DFT results

At the PBEsol on HSE06 geometries level, Ir on In's site in bixbyite In2O3 (Ia-3) (charge +2, spin 1, on the In site with 6 O at a mean 2.18 Å, about Ci symmetry) shows a net spin on all the In atoms of 0.07 electrons, a net spin on all the Ir atoms of 1.04 electrons and a net spin on all the O atoms of 0.90 electrons.

At the PBEsol on HSE06 geometries level, the In_Sn-In_Sn associate in rutile SnO2 (charge -1, spin 1/2, about Cs symmetry) shows a net spin on all the In atoms of -0.01 electrons, a net spin on all the O atoms of 1.03 electrons and a net spin on all the Sn atoms of -0.02 electrons.